C vacancy (V_C) near the interface of SiO2 with the polar basal faces of 4H-SiC, depth 5.8 Å in 4H-SiC from interface 2, C-face (000-1) 4H-SiC/SiO2, 4-fold Si-coordinated site by HSE06 (remark: one site in one model; this method missed its lab check) -> Et − Ev (+1/0), a-SiO2 4.12 eV, thermodynamic transition level (+1/0), energy below the conduction band minimum of amorphous SiO2 3.35 eV, Et − Ev (0/-2), 4H-SiC 2.70 eV, (0/-2) level below EC of 4H-SiC 0.44 eV, Et − Ev (0/-2), a-SiO2 5.14 eV, thermodynamic transition level (0/-2), energy below the conduction band minimum of amorphous SiO2 2.34 eV